First-principles data

ZrGe (zirconium monogermanide) (F-43m) by PET-OMAD-S (machine-learned potential) → mean atomic volume 27.5 A^3/atom
Cs<sub>2</sub>KRhCl<sub>6</sub> (Fm-3m), at the lattice parameters of Cs<sub>2</sub>AgRhCl<sub>6</sub> by HSE06 → theoretical E<sub>gap</sub> 3.58 eV
Mn<sub>2</sub>MoN (R3m), -1% (11-20) biaxial strain by PBEsol → electronic DOS in a window of about ±0.2 eV centered on the Fermi energy 1.021 states/eV per atom, mean Fermi velocity ⟨v<sub>F</sub>⟩ 2.578 10⁵ m/s, spin polarisation in the vicinity of the Fermi level -5.66 %, maximum atom-resolved spin moment 0.922 Bohr magnetons, strain energy per atom 2.994 meV atom⁻¹, direction-averaged in-plane stress σ<sub>ip</sub> (positive for tension) -4.821 GPa
CoNiAl<sub>2</sub> (Fm-3m) by HSE06 → elastic constant C<sub>44</sub> 125.9 GPa, maximum atom-resolved spin moment 1.461 Bohr magnetons, Voigt-Reuss-Hill Poisson ratio ν<sub>VRH</sub> 0.227, longitudinal sound velocity v<sub>l</sub> (polycrystalline) 6.920 km s⁻¹, transverse acoustic velocity v<sub>T</sub> in polycrystalline form 4.114 km s⁻¹, Debye temperature Θ<sub>D</sub> from the average sound velocity 593.9 K
TiNb<sub>3</sub>CN<sub>3</sub> (P3m1), -3.6% [11-20] uniaxial strain by r2SCAN → mean atomic volume 10.6 A^3/atom
InSO₃H (#2) by MS2 → theoretical E<sub>gap</sub> 2.20 eV
Ga<sub>2</sub>B<sub>2</sub>N<sub>3</sub>As (P3m1), at a pressure of 6 GPa by rev-vdW-DF2 → electronic DOS in a window of about ±0.2 eV centered on the Fermi energy 0.218 states/eV per atom
LuCdSn2 (P4/nmm) by PET-OMAD-S (machine-learned potential) → elastic constant C<sub>44</sub> 30.07 GPa, Voigt-Reuss-Hill Poisson ratio ν<sub>VRH</sub> 0.325, longitudinal sound velocity v<sub>l</sub> (polycrystalline) 3.294 km s⁻¹, transverse acoustic velocity v<sub>T</sub> in polycrystalline form 1.677 km s⁻¹, Debye temperature Θ<sub>D</sub> from the average sound velocity 195.6 K
AgTiTe2 (Cm) by r2SCAN → electronic DOS in a window of about ±0.4 eV centered on the Fermi energy 0.700 states/eV per atom
Zr2NiSbP (P63/mmc), +1.2% biaxial strain in the (0001) plane by MACE-MPA-0 (machine-learned potential) → mean atomic volume 18.6 A^3/atom
LaTaO<sub>4</sub> (lanthanum tantalate) (Pbca) by r2SCAN → average electron effective mass 0.59 m0
Cs<sub>6</sub>TaNbTe<sub>8</sub> (P-43m) by r2SCAN → mean atomic volume 49.3 A^3/atom